Simulation summary

crystal	symmetry	system	functional	remark	result
amorphous indium gallium zinc oxide with an atomic ratio of In:Ga:Zn = 1:3:6	-	O atom (bonded to 1 Ga and 3 Zn; 3.59 Å from the defect) at interstitial H (charge -1; as a hydroxyl; nearest metals Zn at 2.6 Å, Zn at 2.6 Å, Zn at 2.6 Å, Ga at 2.7 Å and Zn at 2.7 Å)	DFT (r2SCAN)	not checked against measurements; a learned potential made the glass; metals trap two of the electrons, and in HSE06 such forms are almost never as stable as charge +1; includes a lasting rearrangement of the glass; without the cell's charged background, about 0.2 eV higher per unit of positive charge; with the core hole its sign may differ	initial-state O 1s core-level binding energy shift relative to the O average in the defect-free film -0.03 eV; O 1s BE shift (initial state only, same atom, defective minus pristine) 0.19 eV
(CH3)2NNH2/Co(0001)	-	-	rev-vdW-DF2	this method missed its lab check on binding energies	harmonic free energy of adsorption at 10 Pa and 200 °C 0.05 eV; harmonic free energy of adsorption at 10 Pa and 300 °C 0.32 eV; harmonic free energy of adsorption at 10 Pa and 400 °C 0.58 eV
In-Ga-O in the amorphous phase (In:Ga at. ratio 1:1)	-	O atom (neighbours In at 2.03 Å (which has 5 O), In at 2.04 Å (6 O), In at 2.10 Å (6 O)), quenched structure 7, no defects, broadening of 1 eV, energy axis shifted so the ZnO peak matches experiment	LAK with a full core hole on r2SCAN geometries	such values missed their lab check; a learned potential made the glass	photon energy at which the O K-edge absorption cross section first reaches 0.25 Mb 531.67 eV; absorption-weighted mean photon energy ⟨E⟩ at the O K edge from 528 to 548 eV 538.54 eV; 1st peak energy in O K-XANES (of 2 peaks) 533.5 eV; O K-edge XAS peak position (peak 2 of 2) 539.1 eV
hydroxylated bixbyite In2O3(111) substrate with 3.4 × 10¹⁴ bridging OH groups/cm²	-	adsorbed product of the step O-InMe2* + O3 → O-InMe(CH2-OOOH)* (earlier: InMe3 binds at O-H and loses Me as CH4), coverage 0.56 × 10¹⁴ cm⁻²	r2SCAN on r2SCAN+rVV10 geometries	the product may have lower forms	change in the vacuum energy level from the adsorbate-free to the adsorbate-covered surface 0.11 eV
clean RuAl(110) surface	-	ordered monolayer of the phosphonic acid C7H9O3P (R-PO(OH)2 → RPO3H* + ½ H2, R = benzyl), grafting density 3.19 molecules/nm², 2 per simulation cell	rev-vdW-DF2	not checked against measurements; r2SCAN+rVV10's magnetism here may be an artefact	reaction energy per molecule relative to the uncoated surface and gas-phase molecules (negative = favorable) -2.38 eV; area-normalised energy of reaction between the uncoated substrate and the vapour (negative when exothermic) -7.6 eV/nm²; work function of the bare surface 4.96 eV
silicon dangling bond back-bonded to three oxygen atoms near the interface of SiO2 with Si0.5Ge0.5(001) coherently strained to Si	-	3.6 Å into the amorphous SiO2 from interface 2, total charge 0, reaction: Si-H + HCl → Si-Cl + H2	r2SCAN + transition-state theory with a kT/h prefactor	one path at one site in one model; the products have a lower arrangement; not checked against measurements	log10 of the backward rate constant in s⁻¹, including ZPE correction, at 125 °C -13.1; log10 of the backward rate constant in s⁻¹, including ZPE correction, at 400 °C -2.2
amorphous SiO2 with 4.1 OH/nm²	-	band of the Si-O stretch of OH bonded to Si (the higher in wavenumber of 2 such; one mode per cell) at the reacting site before the step O-H* + O-HfCl3* → (O)2HfCl2* + HCl (earlier: HfCl4 binds at O-H and loses Cl as HCl), 1.5 nm² surface cell	r2SCAN+rVV10	one small patch, and a learned potential made the glass	average length of the bonds undergoing the stretching vibration 1.590 Å; Cartesian force constant of the bonded pair projected onto the bond axis 32.8 eV/Å²; fraction of the band's vibrational character from the assigned motion 70 %
AlH3/Pt(111)	-	-	detailed balance with unit sticking on RPBE//rev-vdW-DF2	the same calculation in rev-vdW-DF2 missed its lab check on binding energies	log10 k_des(200 °C) in s⁻¹ -11.9; log10 k_des(300 °C) in s⁻¹ -7.0; log10 k_des(400 °C) in s⁻¹ -3.6
initially bare GaAs(110), then modified (added Cl: 5.9 per nm²)	-	recoil ejection of GaCl from the surface, kick along the outward normal to the group GaCl as a whole, which has 2 Ga-As and 1 Ga-Cl bonds to the surface and whose Ga lies 1.95 Å below the highest atom, 1.35 nm² cell at 0 K, one trajectory after a recoil of 4.296 eV	r2SCAN molecular dynamics	-	largest slab-atom displacement at the moment the ejected GaCl comes clear 0.58 Å
zinc-blende InP	F-43m	B on In's site next to interstitial H, charge 0, spin 1/2, about C3v symmetry, nucleus: In with 4 P at 2.56 to 2.57 Å, 10.76 Å from the atom with the most spin, mean of 3 alike	hybrid DFT (HSE06)	this charge is never the stable one; the isotropic part lacks core polarization	¹¹⁵In isotropic hyperfine constant 6.83 MHz; axial hyperfine parameter b for indium-115 (with A∥ = a + 2b) 0.31 MHz
Si	P63/mmc	hexagonal-diamond structure, in shear on (0001) along [1-100], other stresses relaxed	DFT (r2SCAN)	-	bond length d of the most stretched Si–Si pair at a shear strain of 17.5% 2.411 Å; bond length d of the most stretched Si–Si pair at a shear strain of 21% 2.421 Å; bond length d of the most stretched Si–Si pair at a shear strain of 24.5% 2.428 Å; bond length d of the most stretched Si–Si pair at a shear strain of 28% 2.433 Å; bond length d of the most stretched Si–Si pair at a shear strain of 31.5% 2.438 Å; bond length d of the most stretched Si–Si pair at a shear strain of 35% 2.434 Å
aluminum-doped wurtzite ZnO (4.17% of the cation sites) with 2.08% compensating cation vacancies	-	stress-free, Zn45Al2O48 SQS supercell, one configuration, monodomain	DFT-PBEsol	not checked against measurements; the gap is narrow, which makes responses unsure	e33 piezoelectric coefficient 1.28 C/m²; e31 piezoelectric coefficient -0.59 C/m²; e15 piezoelectric coefficient -0.49 C/m²; thin-film piezoelectric stress constant e31,f (clamped) -1.23 C/m²
aqueous scission of the gallium–nitrogen bond in Ga(OH)2(H2O)-NHGa(OH)2(H2O) (a molecular model for GaN) by HF in the presence of H3O⁺	-	with 3 extra waters treated explicitly, 1 mol L⁻¹ preassembled etchant, metal first coordinates the incoming group	PBE0-D3(BJ)/SMD//B3LYP-D4	this method missed its lab check; the change with temperature is unreliable; rough, as its top isn't a saddle; the metal has fewer neighbors than in many solids, so may react far more easily than its film; the metal may hold too few waters; ωB97M-V's barriers on metals are below measured ones; forms with a further bridge, which can be much lower, were left out	log10 of the Eyring rate constant per bond (s⁻¹) at 80 °C and 1 M preassociated etchant 3.5
RuTi	Pm-3m	Ru-site Li (LiRu)	PBEsol on r2SCAN geometries	not checked against measurements	Li impurity formation energy, referenced to bulk Li and bulk Ru 1.87 eV
the gas-phase abstraction Cu(dmap)2 + CH3 → Cu(CH3N(CH3)CH2C(CH3)O)(dmap) + CH4	-	dmap: 1-dimethylamino-2-propoxide	ωB97X-D3(BJ)	-	Cu Hirshfeld charge (first product) 0.27 e; newly formed C–H bond distance in product 2 1.10 Å; C-H Mayer BO (bond formed, product 2) 1.00; Hirshfeld atomic charge of C in the second reaction product -0.17 e
ZnSe (zinc selenide)	F-43m	Zn vacancy at the Se core of the 30° Shockley partial, Burgers vector 1/6⟨112⟩, line direction ⟨110⟩, glide plane (111), lowest-energy core found, one defect per 16.0 Å of line	HSE06 on r2SCAN geometries	not checked against measurements	thermodynamically stable defect charge state at the core, midgap Fermi level 0.00 e; lowest-formation-energy charge state in the bulk crystal, E_F at midgap -2 e; Fermi level above the bulk VBM at which the defect at the core changes between charge states 0 and -2 1.85 eV; +1/0 charge-state transition energy in the bulk crystal, away from the dislocation, referenced to the bulk valence band edge 0.02 eV; 0/-1 charge-state transition energy in the bulk crystal, away from the dislocation, referenced to the bulk valence band edge 0.30 eV; -1/-2 charge-state transition energy in the bulk crystal, away from the dislocation, referenced to the bulk valence band edge 0.59 eV